Simulation summary

RPBE//r2SCAN+rVV10 run on a-SiO₂ with 4.1 OH/nm², reaction O-H* + O-SiPh(OMe)2* → (O)2SiPh(OMe)* + MeOH (later ligand exchange; following O-H* + SiPh(OMe)3 → O-SiPh(OMe)2* + MeOH; the grafted Si is bonded to one O of the surface), lateral cell area of 1.45 nm² (remark: r2SCAN+rVV10 missed its lab check on barriers; a lower path may exist; may be largely strain; one patch of a glass that a learned potential made) finished: activation energy barrier (E_a) = 1.81 eV, reverse barrier from the adsorbed products = 0.99 eV
ωB97M-V//r2SCAN+rVV10 run on otherwise hydrogen-covered silicon (001)-(2×1) surface, reaction SiH2CH3* + H* → SiH2* + CH4(g) (elimination from an adsorbed fragment; the group's CH3 leaves with the other site's H) at neighbouring atoms of two dimers in one row (Si-SiH2CH3 and Si-H), lateral cell area of 2.36 nm² (remark: not checked against measurements) finished: activation energy barrier (E_a) = 3.07 eV